compound; system; theory; remark; basal-plane high-frequency permittivity ε∞,11, 3 ∥ c; out-of-plane optical dielectric constant (parallel to c)
wurtzite-type ZnO with beryllium substituted on 25% of the cation sites; film orientation (0001), +1% biaxial strain, Zn36Be12O48 simulation cell, one quasi-random structure; PBEsol; the same calculation in r2SCAN+rVV10 missed its lab check; 4.33; 4.41
wurtzite GaN co-doped with Mg (8.33% of cation sites) and Ta (4.17% of cation sites); zero pressure, one Ga42Mg4Ta2N48 SQS; r2SCAN+rVV10; this method missed its lab check; 5.44; 5.62